First-principles data

B$_6$Hf$_2$V [P6/mmm] by GGA-PBEsol => enthalpy of formation -0.91 eV atom⁻¹
GaScSi$_2$ [P-3m1] by AM05 (remark: doubtful: it includes the strain energy of another functional's geometry) => enthalpy of formation -0.35 eV atom⁻¹
Ba2InTe4 [P21/m] by PET-OMAD-S (machine-learned potential) => enthalpy of formation -1.10 eV atom⁻¹
GaGePSe [P3m1] by PET-OMat-S+D3(BJ) (machine-learned potential) => enthalpy of formation -0.27 eV atom⁻¹
AsH$_4$Rb [C2] by HSE (remark: doubtful: it includes the strain energy of another functional's geometry) => enthalpy of formation 0.03 eV atom⁻¹
LiCd2GaSe4 [I-4] by HSE => enthalpy of formation -0.90 eV atom⁻¹
GaSe [P6$_3$/mmc] by GGA-PBEsol => enthalpy of formation -0.31 eV atom⁻¹ [experiment: GaSe (phase not stated): formation enthalpy -35 kcal/mol, or -0.759 eV/atom (298 K, combustion calorimetry)]
La$_4$PTe$_3$ [I4/mmm] by HSE (remark: doubtful: it includes the strain energy of another functional's geometry) => enthalpy of formation -1.81 eV atom⁻¹
Ir7Pb [Fm-3m] by r²SCAN => enthalpy of formation 0.24 eV atom⁻¹
Cl$_6$In$_2$KY [R3] by r2SCAN-L (remark: doubtful: it includes the strain energy of another functional's geometry) => enthalpy of formation -1.85 eV atom⁻¹
CuO$_3$Ti [Pnma] by r²SCAN => enthalpy of formation -2.18 eV atom⁻¹
CuPd$_2$Ta [I4/mmm] by RPA@r2SCAN (remark: doubtful: it includes the strain energy of another functional's geometry) => enthalpy of formation -0.35 eV atom⁻¹